Simulation summary

Compound  Symmetry  Method  Result
Ag2CdSiSTe3  Cm  rev-vdW-DF2  G_VRH 11.96 GPa; VRH Young's modulus 32.48 GPa; Poisson's ratio (Hill) 0.358; polycrystalline P-wave velocity 3.166 km/s; v_t (polycrystal) 1.488 km/s
LaInF6  Fm-3m  PET-MAD-S 1.6 (machine-learned potential)  G_VRH 23.37 GPa; VRH Young's modulus 63.45 GPa; elastic constant C11 184.4 GPa; elastic constant C12 19.17 GPa; elastic constant C44 6.27 GPa; Poisson's ratio (Hill) 0.357